Task: estimate the DFT-PBE result for a 2D sheet of O$_{2}$S$_{2}$Se$_{2}$Sn$_{3}$ (remark: doubtful: it includes the strain energy of another functional's geometry).
Answer: E$_{mix}$ (reference: Sn$_{3}$Se$_{4}$S$_{2}$ and Sn$_{3}$S$_{2}$O$_{4}$ sheets of the same type) 22.95 meV per atom

Q: What does HSEsol give for Ta substituting for Zr (6-fold site) in Zr2SSe2Te (P3m1) (1 in 8) (remark: doubtful)?
A: The total spin magnetic moment of the cell is 0.499 μB and the maximum atom-resolved spin moment is 0.075 μB.

Q: What does DFT-PBEsol give for a substitutional Br impurity at the I site in potassium iodide (KI) (Pm-3m) (substituted fraction x = 1/16)?
A: The energy of substitution is -0.4 eV.

Task: estimate the PBEsol+D3 result for the (110) surface of RbCl (Pm-3m) (11.0 Å film).
Answer: ionisation energy 5.1 eV